B$_{3}$MnTi [Cmcm, No. 63] by r2SCAN meta-GGA -> ρ$_{calc}$ 5.28 g/cm3, formation energy with respect to competing phases 26 meV atom⁻¹, cohesive energy (E$_{coh}$) 6.13 eV per atom, density of states at the Fermi level 0.22 per eV per atom
Hf$_{2}$NZr [P6$_{3}$/mmc, No. 194] by r2SCAN meta-GGA -> ρ$_{calc}$ 10.96 g/cm3, formation energy with respect to competing phases 88 meV atom⁻¹, cohesive energy (E$_{coh}$) 6.76 eV per atom, density of states at the Fermi level 0.83 per eV per atom